Formula  Space group  System  Method  Remark  Energy of substitution [eV]
In$_{2}$La$_{6}$NO  Fm-3m, #225  germanium replacing indium, 1-in-8 replacement  PBEsol  doubtful  -0.21